selenium disulphide (SeS2) (P-3m1)
functional: r2SCAN+D3(BJ)
calculated band gap: 0.76 eV

ClCuLaO7Sb2 (P4/mmm), under 12 GPa pressure
functional: r2SCAN meta-GGA
spin polarisation near the Fermi level: -68.67 %
largest spin moment on one atom: 0.686 μB

antifluorite Mg2Ge (Fm-3m)
functional: HSE06 hybrid DFT
volume: 21.6 Å³/atom

CoGdPbSi2 (Ama2)
functional: HSE06 hybrid DFT
net magnetic moment: 1.40 μB/atom

Al5Co2Ru3 (R-3m), under 6 GPa pressure
functional: LAK
density of states within about 0.2 eV of the Fermi level: 0.442 states/eV per atom

Al5Co2Ti (P2/m)
functional: r2SCAN meta-GGA
formation energy: -0.17 eV/atom

In2Mg3Ru2 (R-3m)
functional: MACE-MPA-0 (machine-learned potential)
lowest optical phonon at the zone centre (negative if imaginary): 77.65 cm⁻¹

AgBiCu (I4/mmm), -2.4% [100] uniaxial strain
functional: HSE06 hybrid DFT
density of states within about 0.2 eV of the Fermi level: 0.339 states/eV per atom